First-principles data

| Formula | Space group | System | Method | Remark | E_surf [J m-2] | experiment |
|---|---|---|---|---|---|---|
| cubic aluminum arsenide(110) surface | - | 4.1 Å slab | PBE | - | 0.6 | - |
| ZnCdSeTe(11-20) surface | P3m1 | 8.5 Å slab | SevenNet-l3i5 (machine-learned potential) | - | 0.1 | - |
| rock-salt sodium iodide(001) surface | - | 12.8 Å slab | PBEsol | - | 0.1 | - |
| Al2GaN3(010) surface | Imm2 | 9.4 Å slab | PBE+D3(BJ) | - | 2.7 | - |
| TaTiSi4(110) surface | F222 | 4.1 Å slab | PET-OMAD-S (machine-learned potential) | - | 2.0 | - |
| ordered In0.5Ga0.5N(010) surface | Pmc21 | 11.7 Å slab | PET-OMat-S+D3(BJ) (machine-learned potential) | - | 1.7 | - |
| indium monosulfide(010) surface | Pnnm | 21.4 Å slab | PBEsol+D3 | doubtful: it includes the strain energy of another functional's geometry | 1.0 | - |
| indium(001) surface | Cmce | 7.6 Å slab | PBE+D3(BJ) | doubtful: it includes the strain energy of another functional's geometry | 0.4 | In (I4/mmm): mean surface energy 0.674 J/m² (high temperature, near melting point) |
| ordered W0.4Mo0.6(001) surface | C2/m | 8.1 Å slab | EAM (force field) | - | 3.0 | - |
| GaTi2As3(11-20) surface | P-6m2 | 5.4 Å slab | r²SCAN | doubtful: it includes the strain energy of another functional's geometry | 0.9 | - |
| GaScO3(11-20) surface | R3c | 7.7 Å slab | PET-OMAD-S (machine-learned potential) | - | 1.3 | - |
| palladium diantimonide(001) surface | C2/c | 12.0 Å slab | LDA | doubtful: it includes the strain energy of another functional's geometry | 0.9 | - |
| ordered AlP0.8As0.2(11-20) surface | R3m | 5.9 Å slab | SevenNet-l3i5 (machine-learned potential) | - | 0.9 | - |
| orthorhombic NiGe | Pnma | (010) surface, 7.0 Å film | r²SCAN | doubtful: it includes the strain energy of another functional's geometry | 1.6 | - |
| rutile hafnia(110) surface | - | 13.8 Å slab | r2SCAN+rVV10 | - | 1.4 | - |
| AuCuIn | Cmcm | (001) surface, 6.8 Å film | SevenNet-l3i5 (machine-learned potential) | - | 0.8 | - |
| InGaAl2N4 | Cm | (010) surface, 4.8 Å film | PBEsol | - | 2.0 | - |
| ordered Mg0.75Cd0.25(111) surface | Pm-3m | 10.2 Å slab | MACE-MPA-0 (machine-learned potential) | - | 0.5 | - |
| VTiHfN3(11-20) surface | P3m1 | 7.7 Å slab | PET-OMat-S (machine-learned potential) | - | 2.3 | - |
| hexagonal vanadium disilicide(0001) surface | - | 10.5 Å slab | PBEsol | - | 2.4 | - |
| HfSiC2 | R3m | (11-20) surface, 8.2 Å film | PBEsol | - | 1.6 | - |
| fcc iridium(111) surface | - | 8.9 Å slab | PET-MAD-S 1.6 (machine-learned potential) | - | 2.5 | - |
| GaInAsSb(11-20) surface | R3m | 6.5 Å slab | PET-OMat-S (machine-learned potential) | - | 0.3 | - |
| Fe3Co(110) surface | P4/mmm | 5.9 Å slab | MEAM (force field) | - | 2.3 | - |
| L12 Au3Pd(111) surface | Pm-3m | 7.0 Å slab | PET-MAD-S 1.6 (machine-learned potential) | - | 1.1 | - |
| TiVO4 | Cmmm | (100) surface, 12.9 Å film | PBE | doubtful: it includes the strain energy of another functional's geometry | 0.3 | - |
| ordered AlAs0.5Sb0.5(11-20) surface | R3m | 8.4 Å slab | PBEsol | - | 0.6 | - |
| SiC | R-3m | (11-20) surface, 4.6 Å film | PBEsol | - | 2.5 | SiC (phase not stated): mean surface energy 2.8 J/m² (ceramic) |
| InAlNSb | P3m1 | (11-20) surface, 5.9 Å film | PBE | - | 0.3 | - |
| Sn2RuPdLa(100) surface | I-4m2 | 4.5 Å slab | PET-MAD-S 1.6 (machine-learned potential) | - | 0.9 | - |
| MgZnO2 | P3m1 | (11-20) surface, 8.2 Å film | PET-MAD-S 1.6+D3(BJ) (machine-learned potential) | - | 1.6 | - |
| Al3NPAs | P3m1 | (11-20) surface, 5.5 Å film | PBEsol | - | 0.7 | - |